We ran DD-PBE0 on PbS$_{2}$O$_{8}$ [C2/m] and found that its calculated electronic band gap is 3.20 eV.